First-principles data

| Crystal | Space group | Theory | Unit cell dimension a [Å] | Cell length c [Å] |
|---|---|---|---|---|
| TiNbO4 | I-4m2 | DFT (PBE) | 3.925 | 9.791 |